## CaYO2 [P4/mmm]
r2SCAN results
density: 4.86 g/cm³
energy above competing phases: 114 meV/atom
cohesive energy: 6.08 eV/atom
states at Fermi level: 0.19 per eV per atom

## Ta₂NiS₆ [Cmc2₁]
r2SCAN+rVV10 results
density: 5.87 g/cm³
energy above competing phases: -2 meV/atom
cohesive energy: 5.43 eV/atom
states at Fermi level: 0.12 per eV per atom

## Au₅Ga₆Al₆Si [Cm]
r2SCAN results
density: 8.09 g/cm³
energy above competing phases: 40 meV/atom
cohesive energy: 3.63 eV/atom
states at Fermi level: 0.24 per eV per atom

## YIrTe₄ [Pnma]
r2SCAN+rVV10 results
density: 7.59 g/cm³
energy above competing phases: 118 meV/atom
cohesive energy: 4.39 eV/atom